According to DD-PBE0, a-In-Si-Zn-O (In:Si:Zn = 3:1:2) containing an H_i defect (site mean) (remark: a learned potential made the glass; leaves out levels buried in the valence band, so may be too shallow) has an EKS − E_CBM for the occupied H level, q = -1 of -3.04 eV.